Computed values

crystal & space group & system & measured & method & remark & result \\
\hline
rhombohedral CdCaC2O6 & #148 & silicon replacing carbon, 1 in every 8 substituted & - & HSE06@PBE & - & calculated maximum gap around the Fermi energy 5.165 eV; calculated E_LUMO − E_HOMO 5.165 eV \\
orthorhombic ordered PbZr0.5Ti0.5O3 & #25 & - & - & r²SCAN0 & - & calculated maximum gap around the Fermi energy 4.649 eV; calculated E_LUMO − E_HOMO 4.649 eV \\
aluminum monosulfide & - & tin replacing aluminum in a sheet, 1 in every 18 substituted & - & DFT (LDA) & - & calculated maximum gap around the Fermi energy 1.871 eV; calculated E_LUMO − E_HOMO 0.000 eV \\
orthorhombic AlGa5P6 & #21 & silicon replacing phosphorus (next to 4 Ga), 1 in every 12 substituted & - & rSCAN & - & calculated maximum gap around the Fermi energy 1.496 eV; calculated E_LUMO − E_HOMO 0.000 eV \\
trigonal Sn3HfS2Se6 & #156 & iodine replacing selenium (site 3 of 6), 1 in every 18 substituted & - & vdW-DF-C09 & doubtful & calculated maximum gap around the Fermi energy 0.300 eV \\
trigonal silicon carbide & #156 & phosphorus replacing silicon (site 4 of 5), P doping level: 5% & undoped SiC (phase not stated): band gap = 2.3 eV (298 K, one of two polymorphs) & hybrid DFT (HSE06) & - & calculated maximum gap around the Fermi energy 2.321 eV; calculated E_LUMO − E_HOMO 0.000 eV \\
hexagonal ordered W0.5Mo0.5Te2 & #187 & - & - & hybrid DFT (HSE06) & - & calculated maximum gap around the Fermi energy 1.195 eV; calculated E_LUMO − E_HOMO 1.195 eV \\
CuPt-ordered Ga0.5Al0.5As & - & - & - & HSE06@PBE & - & calculated maximum gap around the Fermi energy 1.606 eV; calculated E_LUMO − E_HOMO 1.606 eV \\